Calculated properties

| Compound | Case | Theory | Remark | Segregation energy from the sixth atomic layer to the second atomic layer (a fourfold site) (negative if favourable) [eV] | Segregation energy from the sixth atomic layer to the second atomic layer (a threefold site) (negative if favourable) [eV] | Segregation energy from the sixth atomic layer to the fourth atomic layer (negative if favourable) [eV] |
|---|---|---|---|---|---|---|
| bare GaAs(001)-β2(2×4) | neutral Zn atom on Ga's site, surface cell area 2.55 nm² | rev-vdW-DF2//r²SCAN+rVV10 | r2SCAN+rVV10 missed its lab check; a carrier lies partly on the slab's underside; may include the trapping of the dopant's carrier | 0.23 | -0.06 | 0.03 |